DFT results

bare W(100) surface, one impact of a neutral 8 eV He atom, incident along the normal, on a line that passes 1.19 Å from W at the top and 1.11 Å from W 1.5 Å below the top, slab at 0 K by r²SCAN molecular dynamics (remark: one trajectory, not a mean) -> He projectile depth at deepest penetration (from the topmost host atom, positive downward) -0.02 Å, minimum projectile–W separation during the impact 1.43 Å, max. recoil energy (target W atoms) 0.13 eV